Within ωB97M-V//ωB97X-D3(BJ), the gas-phase dissociative ionization e⁻ + AlH(NEtMe2) → Al(NEtMe2)⁺ + H + 2 e⁻ (remark: not checked against measurements) is found to have a thermochemical threshold Eth(0 K) of 7.57 eV.
Within harmonic transition-state theory on RPBE//rev-vdW-DF2, Ta(NH)Cl5* dissociation to Ta(NH)Cl4* + Cl* over ε-TaN(10-11) with N termination (remark: a bond is so stretched that an adsorbate may be little more than its pieces) is found to have a log10 of the reverse reaction rate per site in s⁻¹ at unit coverages and 300 °C of -9.4.